First-principles data

r2SCAN+rVV10 run on freestanding (1̄11)-oriented monoclinic HfO₂ (P21/c) thin film with a thickness of 6 cation layers, bare, doped with 1 Al for Hf and 1 interstitial H per 44 Å² cell, dopants in the middle layers (remark: not checked against measurements) finished: ΔE_sol(Al) (corundum + H₂O in, monoclinic HfO₂ out) = 1.113 eV per Al, unsigned change in vacuum-level step relative to the undoped film = 0.26 eV
r2SCAN on r2SCAN+rVV10 geometries run on a free-standing (001) film of 6 cation layers cut from polar orthorhombic (Pca21) ZrO2, polar axis c, 1×2 cell, with 2 × (OH⁻ added on the positive face and H⁺ added on the negative face), doped with 1 Al for Zr and 1 interstitial H per 53 Å² cell, dopants in the outermost cation layer at the polarization's negative face (remark: not checked against measurements) finished: ΔE_sol(Al) (corundum + H₂O in, monoclinic ZrO₂ out) = -0.774 eV per Al